According to HSE06 (partly with r2SCAN force constants) + T-matrix and Boltzmann transport, boron in an interstitial position (Bᵢ) in magnesia (MgO) (N_defect = 1e20 cm^-3, charge state +3, free-carrier scattering omitted) (remark: the same calculation in r2SCAN missed its lab check on dopants that give free carriers; the defect's scattering is probably a little low) has a phonon thermal conductivity at 200 K of 51.7 W/m·K, a phonon thermal conductivity at 400 K of 28.4 W/m·K and a phonon thermal conductivity at 600 K of 19.6 W/m·K.
According to HSE06 (partly with r2SCAN force constants) + T-matrix and Boltzmann transport, fluorine in an interstitial position (Fᵢ) in silicon (Si) (N_defect = 1e20 cm^-3, charge state -1, free-carrier scattering omitted) (remark: the same calculation in r2SCAN missed its lab check on dopants that give free carriers) has a phonon thermal conductivity at 200 K of 179 W/m·K, a phonon thermal conductivity at 400 K of 83.3 W/m·K and a phonon thermal conductivity at 600 K of 55.5 W/m·K.
At the r2SCAN + T-matrix and Boltzmann transport level, Ta on C's site in 4H-SiC (P63mc) (4H polytype, quasi-cubic (k) C site, charge +1, Ta relaxed off the site, no free-carrier scattering, 1e20 defects/cm³, averaged over directions) (remark: this method missed its lab check on dopants that give free carriers; the defect's scattering is probably a little low) shows a phonon thermal conductivity at 200 K of 141 W/m·K, a phonon thermal conductivity at 400 K of 82.5 W/m·K and a phonon thermal conductivity at 600 K of 63.0 W/m·K.
At the PBEsol (partly with r2SCAN force constants) + T-matrix and Boltzmann transport level, aluminum-site iron (Fe_{Al}) in aluminum arsenide (AlAs) (charge q = 0, 2S = 5, n_def = 1×10²⁰ cm⁻³) (remark: the same calculation in r2SCAN missed its lab check; leaves out scattering by the defect's spin or reorientation) shows a phonon thermal conductivity at 200 K of 61.5 W/m·K, a phonon thermal conductivity at 400 K of 32.7 W/m·K and a phonon thermal conductivity at 600 K of 21.9 W/m·K.
At the HSE06 (partly with r2SCAN force constants) + T-matrix and Boltzmann transport level, gallium-site tin (Sn_{Ga}) in gallium(III) arsenide (GaAs) (N_defect = 1e20 cm^-3, charge state +1, free-carrier scattering omitted) (remark: the same calculation in r2SCAN missed its lab check on dopants that give free carriers; the defect's scattering is probably a little low) shows a phonon thermal conductivity at 200 K of 55.4 W/m·K, a phonon thermal conductivity at 400 K of 28.0 W/m·K and a phonon thermal conductivity at 600 K of 18.4 W/m·K.
At the HSE06 (partly with r2SCAN force constants) + T-matrix and Boltzmann transport level, phosphorus-site arsenic (As_{P}) in B3 aluminium phosphide (charge state 0, 1×10²⁰ defects per cm³) (remark: the same calculation in r2SCAN missed its lab check) shows a phonon thermal conductivity at 200 K of 91.4 W/m·K, a phonon thermal conductivity at 400 K of 48.2 W/m·K and a phonon thermal conductivity at 600 K of 33.0 W/m·K.
At the PBEsol (partly with r2SCAN force constants) + T-matrix and Boltzmann transport level, V_O in indium gallium zinc oxide (ZnInGaO₄) (R3m) (ordered cell, site: O, coordination: 1 Ga + 3 In, charge: 0, defect conc.: 1E+20 cm-3, directional avg.) (remark: the same calculation in r2SCAN missed its lab check; the real, disordered material conducts heat much less well; a lower structure may have been missed; this charge state may not be the stable one) shows a phonon thermal conductivity at 200 K of 24.6 W/m·K, a phonon thermal conductivity at 400 K of 12.0 W/m·K and a phonon thermal conductivity at 600 K of 8.07 W/m·K.
At the PBEsol (partly with r2SCAN force constants) + T-matrix and Boltzmann transport level, gallium-site molybdenum (Mo_{Ga}) in gallium(III) phosphide (GaP) (N_defect = 1e20 cm^-3, charge state -1, free-carrier scattering omitted) (remark: the same calculation in r2SCAN missed its lab check on dopants that give free carriers; the defect's scattering is probably a little low; from a small supercell, whose images affect the defect strongly) shows a phonon thermal conductivity at 200 K of 100 W/m·K, a phonon thermal conductivity at 400 K of 48.7 W/m·K and a phonon thermal conductivity at 600 K of 31.3 W/m·K.
According to PBEsol (partly with r2SCAN force constants) + T-matrix and Boltzmann transport, silicon-site germanium (Ge_{Si}) in beta-silicon nitride (orientationally averaged, 1×10²⁰ cm⁻³ defects in the -2 charge state, Ge displaced on relaxation into an interstitial–vacancy-like pair, without phonon–carrier scattering) (remark: the same calculation in r2SCAN missed its lab check on dopants that give free carriers; the defect's scattering is probably a little low; may not be converged in the phonon mesh; this method makes the pure crystal's conductivity far too high) has a phonon thermal conductivity at 200 K of 90.8 W/m·K, a phonon thermal conductivity at 400 K of 52.3 W/m·K and a phonon thermal conductivity at 600 K of 38.2 W/m·K.
According to PBEsol (partly with r2SCAN force constants) + T-matrix and Boltzmann transport, chlorine in an interstitial position (Clᵢ) in carbon (C) (Fd3̄m) (N_defect = 1e20 cm^-3, charge state -1, free-carrier scattering omitted) (remark: the same calculation in r2SCAN missed its lab check on dopants that give free carriers; from a small supercell, whose images affect the defect strongly) has a phonon thermal conductivity at 200 K of 1190 W/m·K, a phonon thermal conductivity at 400 K of 464 W/m·K and a phonon thermal conductivity at 600 K of 377 W/m·K.
According to r2SCAN + T-matrix and Boltzmann transport, indium-site aluminum (Al_{In}) in indium(III) arsenide (InAs) (charge state 0, 1×10²⁰ defects per cm³) (remark: this method missed its lab check; the host's gap nearly or wholly closes in this functional) has a phonon thermal conductivity at 200 K of 27.1 W/m·K, a phonon thermal conductivity at 400 K of 13.6 W/m·K and a phonon thermal conductivity at 600 K of 8.67 W/m·K.
At the HSE06 (partly with r2SCAN force constants) + T-matrix and Boltzmann transport level, boron-site phosphorus (P_{B}) in cubic boron arsenide (N_defect = 1e20 cm^-3, charge state +2, free-carrier scattering omitted) (remark: the same calculation in r2SCAN missed its lab check on dopants that give free carriers; from a small supercell, whose images affect the defect strongly) shows a phonon thermal conductivity at 200 K of 409 W/m·K, a phonon thermal conductivity at 400 K of 256 W/m·K and a phonon thermal conductivity at 600 K of 191 W/m·K.
At the HSE06 (partly with r2SCAN force constants) + T-matrix and Boltzmann transport level, aluminum-site lead (Pb_{Al}) in aluminum nitride (AlN) (q = -1, defect density 1×10²⁰ cm⁻³, without phonon-carrier scattering, orientational average) (remark: the same calculation in r2SCAN missed its lab check on dopants that give free carriers; the defect's scattering is probably a little low) shows a phonon thermal conductivity at 200 K of 107 W/m·K, a phonon thermal conductivity at 400 K of 78.6 W/m·K and a phonon thermal conductivity at 600 K of 61.1 W/m·K.
According to r2SCAN + T-matrix and Boltzmann transport, indium-site rhodium (Rh_{In}) in c-indium(III) oxide (In site with S₆ symmetry, neutral charge state, defect concentration 1 × 10²⁰ cm⁻³) (remark: this method missed its lab check) has a phonon thermal conductivity at 200 K of 22.1 W/m·K, a phonon thermal conductivity at 400 K of 9.42 W/m·K and a phonon thermal conductivity at 600 K of 6.24 W/m·K.
At the PBEsol (partly with r2SCAN force constants) + T-matrix and Boltzmann transport level, germanium-site carbon (C_{Ge}) in zinc-blende Ge₀.₅Si₀.₅ (modeled as ordered, uncharged defects at 1E20/cm³) (remark: the same calculation in r2SCAN missed its lab check; the real, disordered material conducts heat much less well) shows a phonon thermal conductivity at 200 K of 95.2 W/m·K, a phonon thermal conductivity at 400 K of 50.6 W/m·K and a phonon thermal conductivity at 600 K of 35.0 W/m·K.
According to r2SCAN + T-matrix and Boltzmann transport, indium-site ruthenium (Ru_{In}) in indium(III) phosphide (InP) (N_defect = 1e20 cm^-3, charge state +1, free-carrier scattering omitted) (remark: this method missed its lab check on dopants that give free carriers; the defect's scattering is probably a little low) has a phonon thermal conductivity at 200 K of 49.3 W/m·K, a phonon thermal conductivity at 400 K of 26.2 W/m·K and a phonon thermal conductivity at 600 K of 17.2 W/m·K.